an O vacancy with 2 N in place of 2 O beside it near the interface of amorphous SiO2 on amorphous InGaZnO4, 1.6 Å into the amorphous SiO2 from interface 1 by DFT-r2SCAN (remark: one site in one model; includes a wider rearrangement of the stack; not checked against measurements) → passivation reaction energy (negative if exothermic) exchanging atoms with N2 molecules and O2 molecules (Fermi level at mid-gap of amorphous InGaZnO4) 8.79 eV
an O vacancy with 2 N in place of 2 O beside it near the interface of amorphous La2O3 on amorphous SiO2, 0.5 Å into the amorphous La2O3 from interface 1 by DFT-r2SCAN (remark: one site in one model; not checked against measurements) → passivation reaction energy (negative if exothermic) exchanging atoms with N2 molecules and O2 molecules (Fermi level at mid-gap of amorphous La2O3) 6.18 eV